Computed values

| formula | space group | case | method | remark | formation energy [eV per atom] | observed |
|---|---|---|---|---|---|---|
| YAl2N3 | Immm | - | PET-OMAD-S (machine-learned potential) | - | -1.3 | - |
| In2Ga2Sb3As | R3m | - | PET-OMat-S (machine-learned potential) | - | -0.1 | - |
| Cr4AlGeC2 | P-6m2 | - | DFT-PBE | doubtful: it includes the strain energy of another functional's geometry | -0.1 | - |
| Pb3Fe2Ge4O14 | P321 | - | PBE+U | - | -1.9 | - |
| Hf2Ti2CN | Pm | - | MS2 | doubtful: it includes the strain energy of another functional's geometry | -1.0 | - |
| NaSi | Fm-3m | - | DFT-r2SCAN | doubtful: it includes the strain energy of another functional's geometry | 1.0 | - |
| HfZr2N3 | P21/m | - | DFT-PBE | - | -1.7 | - |
| Fe2PtNi | Pmmm | - | DFT-PBEsol | - | -0.1 | - |
| LaLuO3 | C2/m | - | MACE-MPA-0+D3(BJ) (machine-learned potential) | - | -3.7 | - |
| InGaN2 | P3m1 | P3m1 atomic arrangement with 38% mixed pairs | DFT-PBE | doubtful: it includes the strain energy of another functional's geometry | -0.1 | - |
| In2NSb | P-4m2 | - | PET-OMAD-S (machine-learned potential) | - | 0.2 | - |
| Al6P5As | P3m1 | - | DFT-PBEsol | - | -0.6 | - |
| TaSi4C5 | P3m1 | - | DFT-PBE | - | -0.1 | - |
| Mo2S3Se | Cm | - | DFT (LDA) | doubtful: it includes the strain energy of another functional's geometry | -1.0 | - |
| Pb3S2Se | P31m | - | DFT (LDA) | doubtful: it includes the strain energy of another functional's geometry | -0.4 | - |
| AlSbP2Cl2 | P2/m | - | DFT-PBE | - | -0.3 | - |
| TiSe2 | P42/nmc | - | DFT-PBE | - | -0.8 | - |
| cubic BaZrO3 | - | - | WC | - | -3.5 | formation enthalpy = -1769 kJ/mol (cubic, 298 K) |
| ScWMn11 | Cm | - | DFT-PBE | - | 0.0 | - |
| InHgB2C2 | P-3m1 | - | r²SCAN+rVV10 | doubtful: it includes the strain energy of another functional's geometry | 0.4 | - |
| SnHfSi2O8 | Pmmm | - | DFT-PBEsol | - | -2.6 | - |
| CsReSe4 | I41/amd | - | MACE-MPA-0+D3(BJ) (machine-learned potential) | - | -0.4 | - |
| Ir3Se8 | R-3 | - | DFT-r2SCAN | doubtful: it includes the strain energy of another functional's geometry | -0.4 | - |
| AuBiCl4 | Cmmm | - | PET-MAD-S 1.6+D3(BJ) (machine-learned potential) | - | -0.8 | - |